DFT results

## orthorhombic Sr₄CrV₃O₁₂ (Cmmm, #65)
r²SCAN+U results
min. optical phonon freq.: 68 cm-1

## trigonal CaMn(CO₃)₂ (P-3, #147)
r²SCAN+U results
min. optical phonon freq.: 94 cm-1

## monoclinic NaBi₃S₅ (C2/m, #12)
r²SCAN+rVV10 results
min. optical phonon freq.: -28 cm-1
top of the phonon spectrum at Γ with the LO–TO correction applied: 278 cm-1

## orthorhombic La₂Sc₂TeSe₅ (Amm2, #38)
r²SCAN+D4 results
min. optical phonon freq.: 56 cm-1
top of the phonon spectrum at Γ with the LO–TO correction applied: 298 cm-1
total hyperbolic bandwidth: 182 cm-1
lowest polar phonon frequency: 56 cm-1

## monoclinic RbSb₃Se₅ (P2₁/c, #14)
r²SCAN+rVV10 results
min. optical phonon freq.: 22 cm-1
top of the phonon spectrum at Γ with the LO–TO correction applied: 234 cm-1

## cubic SiO₂ (Ia-3d, #230)
r2SCAN results
min. optical phonon freq.: 67 cm-1
spectral width with ε′ < 0 between 770 and 1250 cm⁻¹: 167 cm-1